First-principles data

When Ag3BaYZn (Cc) is calculated with r2SCAN (remark: doubtful: the cell and its end members may not have kept one structure), the E_mix (ref. BaYZn4 and BaYAg4, both Immm) is 0.122 meV/atom.